Calculated properties

- K3LiI4 in Pm-3m: PET-OMAD-S (machine-learned potential) enthalpy of formation -1.46 eV/atom